First-principles data

Hf4CuC2 [Cmcm]
functional: DFT (r2SCAN)
DOS at the Fermi level: 0.40 per eV per atom

LuY7O12 [I212121]
functional: DFT (r2SCAN)
elastic modulus c11: 225 GPa
elastic modulus c12: 113 GPa
elastic modulus c13: 113 GPa
elastic modulus c22: 226 GPa
elastic modulus c23: 113 GPa
elastic modulus c33: 226 GPa